{"compound": "TiCoRhIr", "space_group": "Pmmm", "method": "DFT (r2SCAN)", "nearest-neighbour Co–Ir distance [angstrom]": 2.62, "nearest-neighbour Ti–Rh distance [angstrom]": 2.62}
{"compound": "CsMnTiS3", "space_group": "P-1", "method": "DFT (r2SCAN)", "nearest-neighbour Mn–S distance [angstrom]": 2.29, "nearest-neighbour Ti–S distance [angstrom]": 2.47, "nearest-neighbour Cs–S distance [angstrom]": 3.45}
{"compound": "HfSn6Ta6", "space_group": "P6/mmm", "method": "DFT (r2SCAN)", "shortest Ta–Ta distance [angstrom]": 2.85, "nearest-neighbour Ta–Sn distance [angstrom]": 2.88, "nearest-neighbour Hf–Sn distance [angstrom]": 3.09}
{"compound": "Li2YbTaF8", "space_group": "I-4", "method": "DFT (r2SCAN)", "nearest-neighbour Li–F distance [angstrom]": 1.89, "nearest-neighbour Ta–F distance [angstrom]": 2.11, "nearest-neighbour Yb–F distance [angstrom]": 2.32}
{"compound": "SrBiCr2O6", "space_group": "P1", "method": "r2SCAN+U", "nearest-neighbour Cr–O distance [angstrom]": 1.84, "nearest-neighbour Bi–O distance [angstrom]": 2.24, "nearest-neighbour Sr–O distance [angstrom]": 2.51}
{"compound": "Pt3Sn4", "space_group": "R-3m", "method": "DFT (r2SCAN)", "nearest-neighbour Pt–Sn distance [angstrom]": 2.66, "shortest Pt–Pt distance [angstrom]": 2.75}
{"compound": "IrPt6Rh2", "space_group": "P-1", "method": "DFT (r2SCAN)", "shortest Pt–Pt distance [angstrom]": 2.73, "nearest-neighbour Ir–Pt distance [angstrom]": 2.74, "nearest-neighbour Rh–Pt distance [angstrom]": 2.75}
{"compound": "Rb3AcU2O9", "space_group": "P-3m1", "method": "DFT (r2SCAN)", "nearest-neighbour U–O distance [angstrom]": 2.02, "nearest-neighbour Ac–O distance [angstrom]": 2.47, "nearest-neighbour Rb–O distance [angstrom]": 3.10}
{"compound": "Sc4MgPdZn2", "space_group": "R-3m", "method": "DFT (r2SCAN)", "nearest-neighbour Sc–Pd distance [angstrom]": 2.73, "nearest-neighbour Sc–Zn distance [angstrom]": 2.82, "nearest-neighbour Sc–Mg distance [angstrom]": 3.00}
{"compound": "RuRh3Al4", "space_group": "Pmmm", "method": "DFT (r2SCAN)", "nearest-neighbour Rh–Al distance [angstrom]": 2.55, "nearest-neighbour Ru–Al distance [angstrom]": 2.55}
{"compound": "PaCuSi", "space_group": "P63/mmc", "method": "DFT (r2SCAN)", "nearest-neighbour Cu–Si distance [angstrom]": 2.30, "nearest-neighbour Pa–Cu distance [angstrom]": 3.04}
{"compound": "CuGeSr", "space_group": "Imm2", "method": "DFT (r2SCAN)", "nearest-neighbour Cu–Ge distance [angstrom]": 2.57, "nearest-neighbour Sr–Ge distance [angstrom]": 3.11, "nearest-neighbour Sr–Cu distance [angstrom]": 3.14}